Calculated properties

compound	symmetry	case	method	remark	surface energy [J/m²]
CaCuAl	Pnma	(100) surface, 3.5 Å film	HSE06 hybrid DFT	doubtful: it includes the strain energy of another functional's geometry	0.96